First-principles data

## oxygen vacancy near the a-La2O3/a-SiO2 interface, 0.3 Å from interface 1 in a-SiO2, coordinated by 2 La and 1 Si
TASK results
remark: one site in one model; not converged with the cell's size; the same calculation in HSE06 missed its lab check
Fermi level above the amorphous La2O3 VBM at which charge states +2 and 0 have equal formation energy: 2.12 eV